Computed values

formula; symmetry; functional; result
TaSn; Pmmm; r²SCAN; "calculated density 12.22 g cm⁻³; E_hull (compound itself excluded from the hull) 154 meV per atom; cohesive energy 5.51 eV per atom; N(EF) 0.49 per eV per atom"
Li2Ca2NdYF12; P1; r2SCAN0; "calculated density 4.25 g cm⁻³; E_hull (compound itself excluded from the hull) 21 meV per atom"